Calculated properties

We ran rev-vdW-DF2 on an ordered monolayer of the thiol C6HF5S (R-SH → RS* + ½ H2, R = pentafluorophenyl) on pristine (111) facet of Al (3.63 molecules per nm², 2 per cell) (remark: not checked against measurements) and found that its work function of the uncoated surface is 4.27 eV.
We ran optB88-vdW on rev-vdW-DF2 geometries on an ordered monolayer of the sulfonic acid C10H5F17O3S (R-SO3H → RSO3* + ½ H2, R = 1H,1H,2H,2H-perfluorodecyl) on bare Ag(111) (2.78 molecules per nm², 1 per cell) (remark: not checked against measurements; noisy by about 0.05 eV) and found that its work function of the uncoated surface is 4.79 eV.